## (0001)-oriented α-Al2O3 with its surface hydroxylated to 15.3 bridging OH per nm², surface O atom (bonded to H and Al, and to Al of the adsorbate; 0.2 Å above the adsorbate-free surface's top heavy atom) beside the adsorbed product of the step O-AlMeCl* + O3 → O-AlCl(CH2-OOOH)* (earlier: AlMe2Cl monomer binds at O-H and loses Me as CH4), coverage 0.73 per nm²
r2SCAN+rVV10 results
remark: the product may have lower forms
r(O-H): 0.97 angstrom
r(O-Al): 1.91 angstrom
oxygen–aluminum bond distance to the adsorbate: 1.88 angstrom